Calculated properties

Task: estimate the rev-vdW-DF2 result for the band of the O-H stretch of hydrogen-bonded OH bonded to Hf and Si (one mode per cell) at the reacting site after the step Hf-O-H* + InMe3 → Hf-O-InMe2* + CH4 (earlier: HfCl4 binds at O-H and loses Cl as HCl, then H2O replaces the grafted group's Cl with OH, releasing HCl (three times)) on hydroxylated (101) face of α-cristobalite SiO2 with 4.9 OH nm⁻² present as single silanols (1.6 nm² supercell) (remark: such values missed their lab check in r2SCAN+rVV10; the product may have lower forms).
Answer: harmonic wavenumber 3497 cm-1